Computed values

r²SCAN predicts that tetragonal Cu<sub>3</sub>GaNi<sub>2</sub>Zn<sub>4</sub> in #123 has a density of 8.73 g/cm³, a cohesive energy of 3.16 eV/atom and a DOS at the Fermi level of 0.34 per eV per atom.
r²SCAN+DMFT at 600 K with no U on the anions predicts that triclinic Nb<sub>3</sub>O<sub>8</sub>V<sub>3</sub> in #2 has a photon energy at which an insulator's DMFT absorption coefficient reaches 5 μm⁻¹ of 1.4 eV, an α<sub>sol</sub> (200 nm insulator film, DMFT) of 66 %, an α<sub>DMFT</sub>(λ = 633 nm) of 23.8 per μm, a DMFT-calculated reflectivity R at λ = 633 nm of 34 % and a computed paramagnetic bandgap E<sub>g</sub> in the dynamical mean-field theory optics calculation of 1.3 eV.